DFT results

PBEsol predicts that ⅓ CN + ⅓ H + ⅓ SiH3 on the C face of 3C-SiC(111) at +2.2% strain has a grafting energy of 0.140 eV per site.
LDA predicts that the (111) diamond surface with 2/3 ML F and 1/3 ML H coverage at a strain of +3% has a grafting energy of 0.616 eV per site, an ionization potential of 6.78 eV and an E_vac − E_CBM of 2.85 eV.